Calculated properties

At the DFT-PBEsol level, a neutral missing Ga atom (VGa) in BaGaIr2Sn in P4/nmm (30-atom cell) shows a DOS within ~0.4 eV of EF of 0.437 states/eV per atom.
At the hybrid DFT (HSE06) level, a neutral Hf-on-Al antisite (HfAl) in Al2C5Hf2Ti2 in R-3m (33-atom cell) shows a DOS within ~0.4 eV of EF of 0.242 states/eV per atom.
At the r2SCAN+D3(BJ)-ATM level, a neutral missing Y atom (VY) in In2N4ScY in Cmmm (32-atom cell, from the pure elements) shows an E_f of 9.35 eV.
At the DFT-PBEsol level, the (010) face of PdPtSi in Amm2 (9.3 Å film) shows a DOS within ~0.2 eV of EF of 0.278 states/eV per atom.